Within r2SCAN meta-GGA, BeHgGe2As4 (space group I-42m, No. 121) is found to have a ΔEf of -0.1 eV/atom.

Ta2CuCo3Ni2 (space group Cmmm, No. 65) was studied in AM05 (remark: doubtful: it includes the strain energy of another functional's geometry), where its ΔEf equals -0.3 eV/atom.

Rb2Se5 (space group C2/m) was studied in r2SCAN+D3(BJ), where its ΔEf equals -0.7 eV/atom.

MgSc2SiSe6 (space group R-3, No. 148) was studied in HSE06 hybrid DFT, where its ΔEf equals -1.2 eV/atom.

Within PBEsol+D3, KCaHgSb (space group P-43m, No. 215) (remark: doubtful: it includes the strain energy of another functional's geometry) is found to have a ΔEf of -0.6 eV/atom.

Ti2MoTe6 (space group P-6m2, No. 187) was studied in r2SCAN+rVV10, where its ΔEf equals -0.6 eV/atom.

HfSn2Se3S3 (space group R3, No. 146) was studied in r2SCAN-L (remark: doubtful: it includes the strain energy of another functional's geometry), where its ΔEf equals -0.8 eV/atom.

Sr3Zn2Sn2 (space group Immm, No. 71) was studied in DFT (PBEsol), where its ΔEf equals -0.5 eV/atom.

Ga3AlP4 (space group Cm) was studied in DFT (PBEsol), where its ΔEf equals -0.4 eV/atom.

Within HSE06 hybrid DFT, Sr2MgS3 (space group P-3m1, No. 164) is found to have a ΔEf of -2.0 eV/atom.

IrTeBr (space group Pmmn, No. 59) was studied in rVV10, where its ΔEf equals -0.3 eV/atom.

Cu2SrGeS4 (space group I-42m, No. 121) was studied in PET-OMat-S (machine-learned potential), where its ΔEf equals -0.8 eV/atom.

Ca3Au2AgTl3 (space group P-62m, No. 189) was studied in r2SCAN meta-GGA, where its ΔEf equals -0.5 eV/atom.

Within MACE-MPA-0 (machine-learned potential), Ti3Rh6In2Sn (space group Immm) is found to have a ΔEf of -0.7 eV/atom.

Within r2SCAN meta-GGA, LiTiSn2O6 (space group I4/m, No. 87) is found to have a ΔEf of -1.9 eV/atom.

BaZrHf2O7 (space group C2, No. 5) was studied in HSE06 hybrid DFT, where its ΔEf equals -3.5 eV/atom.

Within HSE06 hybrid DFT, Na2TaBiSe6 (space group R-3, No. 148) (remark: doubtful: it includes the strain energy of another functional's geometry) is found to have a ΔEf of -0.5 eV/atom.

Within HSE06 hybrid DFT, Hf5Fe4Cu (space group P4/mmm, No. 123) is found to have a ΔEf of 0.1 eV/atom.

Within r2SCAN+rVV10, TaNi (space group Pnma, No. 62) is found to have a ΔEf of -0.2 eV/atom.

Within PET-OMat-S (machine-learned potential), Mg3AlN3 (space group P63/mmc, No. 194) is found to have a ΔEf of -0.6 eV/atom.

Within SevenNet-0+D3(BJ) (machine-learned potential), Zn2AlNSe2 (space group Cmc21, No. 36) is found to have a ΔEf of -0.7 eV/atom.

Within SevenNet-l3i5 (machine-learned potential), PbSe3 (space group P21/m, No. 11) (remark: doubtful: it includes the strain energy of another functional's geometry) is found to have a ΔEf of -0.1 eV/atom.

In2O6BrCl (space group R3m, No. 160) was studied in MACE-MPA-0 (machine-learned potential), where its ΔEf equals -0.4 eV/atom.

K2MgI4 (space group Cmmm, No. 65) was studied in PET-OMAD-S+D3(BJ) (machine-learned potential), where its ΔEf equals -1.6 eV/atom.